First-principles data

Compound & Symmetry & Theory & Calculated band gap [eV] \\
\hline
GaInZnTe$_{4}$ & I$\bar{4}$ & HSE06 hybrid DFT & 1.80 \\